First-principles data

gaseous GaCp3, name: tris(cyclopentadienyl)gallium by ωB97X-D3(BJ) => shortest Ga-C distance (center to ligand) 2.016 Å, longest Ga-C distance (center to ligand) 3.269 Å, Cp-Ga-Cp angle 120 degrees
bare InP (110) substrate, O atom (bonded to P of the surface) of reacted N2O (split into N2 (with no bond to the surface) and O (on P)), adsorbate coverage of 0.68 per nm² by HSE06 ΔSCF on r²SCAN+rVV10 geometries (remark: not checked against measurements; other products may be lower) => core-level O 1s binding-energy shift (relative to O bonded to N in gaseous N2O) -7.81 eV
rupture of the Ti–N linkage of Ti(OH)₃-NHTi(OH)₃, a molecular model of the oxidised titanium nitride surface, by the Cl⁻ anion in aqueous medium, explicit solvation by 3 further H2O, 1 mol dm⁻³ etchant, mechanism in which the metal first coordinates the new ligand by LC-ωPBE-D3(BJ)/SMD//B3LYP-D4 (remark: this method missed its lab check; includes the metal's uptake of water; the metal may hold too few waters; forms with a further bridge, which can be much lower, were left out) => Gibbs energy of the reactant complex relative to the separated reactants (25 °C) -21.4 kJ/mol, Gibbs energy of the first transition state relative to the separated reactants (Ti-Cl forms, 25 °C) 3.0 kJ/mol, Gibbs energy of the intermediate relative to the separated reactants (with the bond whole and a new group other than water on the metal, 25 °C) -22.5 kJ/mol, Gibbs energy of the second transition state relative to the separated reactants (Ti-N breaks, 25 °C) 15.1 kJ/mol, Gibbs energy of the product complex relative to the separated reactants (25 °C) -72.3 kJ/mol
SrO-terminated, hydroxylated and reconstructed tetragonal SrTiO₃(001) surface with two-Sr-bridging OH and lattice OH, after exchanging 6.6 OH per nm² for Cl, 1.21 nm² slab cell by r²SCAN+rVV10 (remark: a rebuilt layer, which a real surface needn't reach; from a provisional projection) => mean Cl-Sr ICOHP (added Cl bonded to 2 Sr) -1.26 eV, mean Cl-Sr bond order ICOBI (added Cl bonded to 2 Sr) 0.19
gas-phase dissociative ionization e⁻ + ScCl3(PMe3) → ScCl2(PMe3)⁺ + Cl + 2 e⁻ by PBE0-D3(BJ)//ωB97X-D3(BJ) (remark: not checked against measurements) => thermochemical threshold energy at 0 K 11.09 eV
beta-gallia (C2/m), Be dopant on a Ga site, 4-fold O-coordinated Ga site, mean distance 1.84 Å, total magnetic moment 1 μB for q = 0 and 0 μB for q = -1 by DD-r²SCAN (remark: such values missed their lab check) => relaxation energy (charge 0, from the geometry of charge -1) 1.57 eV, Huang Rhys factor (charge 0, from the geometry of charge -1) 39, effective phonon energy (charge 0, along the 0/-1 configuration coordinate) 36 meV, relaxation energy (charge -1, from the geometry of charge 0) 1.73 eV, Huang Rhys factor (charge -1, from the geometry of charge 0) 37, effective phonon energy (charge -1, along the 0/-1 configuration coordinate) 43 meV
O vacancy close to the o-Hf₀.₅Zr₀.₅O₂(100)/a-Al₂O₃ heterointerface, 2.1 Å into orthorhombic Hf₀.₅Zr₀.₅O₂ from interface 2, site bonded to 1 Hf + 2 Zr by hybrid DFT (HSE06) (remark: one site in one model; this method missed its lab check) => isotropic Zr-91 hyperfine coupling of the atom with the most spin (charge state +1) -241.9 MHz
perovskite BaTiO3 with 1 Bi for Ba and 1 Na for Ba in 8 formula units, lowest arrangement found, stress-free, space group Cm, pseudocubic axes a ≤ b ≤ c, single domain at 0 K and fixed strain by r²SCAN+rVV10 with PBEsol's Born charges and ε∞ (remark: this method missed its lab check; functionals give different space groups; seems to include a switch that may be irreversible; the cell is polar, so this may be a frozen ferroelectric's response) => permittivity between fields of ±1 MV/cm (along b) 133, polarization induced by 1 MV/cm (along b, in the stiffer sense) 9.76 μC/cm², energy density stored at 1 MV/cm (along b, in the stiffer sense) 3.62 J/cm³